When the ZnCo2ScGe2(11-20) surface [P-3m1, trigonal] (t_film = 7.9 Å) is calculated with DFT (PBEsol), the surface energy σ is 1.8 J/m2.

When Mo3CrV10Ti2 [Pmmm, orthorhombic] is calculated with DFT (PBEsol), the longitudinal sound speed in the polycrystalline material is 5.980 km/s, the polycrystalline shear wave velocity is 2.392 km/s and the elastic-constant Debye temperature TD is 338.0 K.

We ran B3PW91 on ordered MgAcGeI0.75Br0.25 [Pm, monoclinic] (remark: doubtful: it includes the strain energy of another functional's geometry) and found that its mixing energy relative to MgAcGeBr and MgAcGeI in the R-3m structure is 0.235 meV atom⁻¹.

When Ba2CuZn7 [P-4m2] is calculated with vdW-DF3-opt2 (remark: doubtful: it relaxed to a cell whose proportions differ from the given one's by over 8%), the formation enthalpy is -0.2 eV atom⁻¹.

We ran r2SCAN meta-GGA on a V(Ni)⁰ center in GaNi2AgF8 [Cmmm, orthorhombic] (vs. pure elements, 24 atoms/cell) and found that its formation energy E_f is 3.3 eV.

We ran r2SCAN meta-GGA on Zr3N2 [R-3c, rhombohedral] and found that its density is 6.922 g/cm3, its nearest-neighbor distance averaged over all atoms is 2.267 Å, its a-axis length is 5.649 Å, its c-axis length is 15.71 Å and its average distance between N and its 6 nearest neighbours is 2.286 Å.

When an Au(Ge) center in GeClBr [Pmn21, orthorhombic] (site fraction 1/8) is calculated with DSH (remark: doubtful), the total magnetization of the cell is 0.000 μ_B and the largest local spin magnetic moment μ_spin is 0.000 μ_B.

When Al15Ag2NiTi3 [Cm, monoclinic] is calculated with r2SCAN meta-GGA, the DOS within ~0.4 eV of EF is 0.453 states/eV per atom and the mixing energy relative to TiNiAl5 and TiAgAl5 in the R3m structure is 12.83 meV atom⁻¹.

We ran AM05 on an Au(Mo) center in orthorhombic MoB (12.5% Au substitution) and found that its DOS within ~0.4 eV of EF is 0.440 states/eV per atom.

We ran r2SCAN meta-GGA on Re substituting for Nb in ilmenite-type LiNbO3 [R-3] (1 in 8) (remark: doubtful: the run may have ended in a false, metastable or unconverged electronic or spin state) and found that its substitutional energy is 5.5 eV.

When a Mn(Ti) center (site 1 of 2) in Ti2ZrN3 [P-3m1, trigonal] (25% Mn substitution) is calculated with PBEsol+DMFT, the largest local d moment surviving at long times in the paramagnet is 1.849 μ_B and the largest instantaneous d-electron local moment is 2.435 μ_B.

When a Ra(Zr)⁰ center in SnZrRa2O6 [Fm-3m, cubic] (supercell of 40 atoms) is calculated with HSE12, the theoretical max. energy gap near EF is 4.228 eV, the total magnetization of the cell is 2 μ_B and the largest local spin magnetic moment μ_spin is 0.431 μ_B.

We ran DFT (PBEsol) on Cu substituting for Cd in Mg3CdO4 [Pmn21] (1 in 4) and found that its total magnetization of the cell is 1 μ_B and its largest local spin magnetic moment μ_spin is 0.601 μ_B.

When the MgCs2Cl4(100) surface [I4/mmm, tetragonal] (t_film = 12.6 Å) is calculated with N12-SX, the electron affinity is 1.3 eV.

When a neutral Hf interstitial in BaHfAs2 [P63/mmc] (32-atom cell) is calculated with r2SCAN+D3(BJ)+SOC, the DOS within ~0.4 eV of EF is 0.275 states/eV per atom.

We ran HISS on the (11-20) surface of TlGeSbBr6 [P312] (10.7 Å film) and found that its ionization energy is 7.0 eV.

When an Ag(In)⁰ center in In3AgPtIrY3 [P3, trigonal] (supercell of 27 atoms) is calculated with DFT (PBEsol), the DOS within ~0.4 eV of EF is 0.574 states/eV per atom.

We ran r2SCAN meta-GGA on ordered InP0.5Sb0.5 [P-3m1, trigonal] and found that its atomic volume is 24 Å³ per atom.

We ran r2SCAN meta-GGA on In4N2PAs [P1, triclinic] and found that its a-axis length is 3.858 Å, its b is 6.698 Å and its c-axis length is 6.848 Å.

We ran AM05 on a Sr(La) center (10-fold site) in Ir2La3 [R-3, rhombohedral] (11.1% Sr substitution) and found that its DOS within ~0.4 eV of EF is 0.679 states/eV per atom.

When a (100)-oriented film of In5Ag12Au2 (around 13 Å in thickness, indices relative to the ordered structure's axes, outermost In exchanged for Al) is calculated with DFT (PBEsol), the workfunction is 4.4 eV.

When the RuPS(001) surface [P21/c, monoclinic] (t_film = 8.1 Å) is calculated with DFT (PBEsol), the surface energy σ is 1.1 J/m2.

When a Hf(Sn) center in gray tin (Sn) (site fraction 1/32) is calculated with SevenNet-l3i5 (machine-learned potential), the substitutional energy is 1.6 eV.

We ran SevenNet-l3i5 (machine-learned potential) on the Rh4Cr(110) surface [I4/m, tetragonal] (t_film = 4.2 Å) and found that its surface energy σ is 2.1 J/m2.

When a Pt(Ir) center (next to 12 Ir) in Ir7Cr [Fm-3m, cubic] (site fraction 1/28) is calculated with OFR2, the DOS within ~0.4 eV of EF is 0.846 states/eV per atom, the spin polarization near the Fermi level is 14.37 % and the largest local spin magnetic moment μ_spin is 2.353 μ_B.

We ran DFT-LDA on the La4CaTe5(110) surface [I4/mmm, tetragonal] (t_film = 12.7 Å) and found that its workfunction is 3.3 eV.

We ran HSE06 hybrid DFT on the RuBa2LiO6(110) surface [Fm-3m, cubic] (t_film = 11.3 Å) and found that its largest local spin magnetic moment μ_spin is 0.592 μ_B.

When Mo substituting for Ta in Ta2RhC [R-3m] (1 in 14) is calculated with HSE06 hybrid DFT, the substitutional energy is 1.2 eV.

We ran HSE06 hybrid DFT on the WYN3(001) surface [C2/c, monoclinic] (t_film = 8.7 Å) and found that its theoretical lowest direct band-gap energy E_dir is 2.570 eV.

We ran r2SCAN+D3(BJ) on the (100) surface of K2NiF4-type Ca2SiO4 [I4/mmm] (3.6 Å film) and found that its electron affinity is 1.1 eV.

We ran HSE06 hybrid DFT on Sr3BaPBr5 [Imm2, orthorhombic] and found that its average distance between Ba and its 6 nearest neighbours is 3.289 Å.

When the Au3Ba2(10-11) surface [R-3m, rhombohedral] (t_film = 12.2 Å) is calculated with WC, the workfunction is 2.0 eV.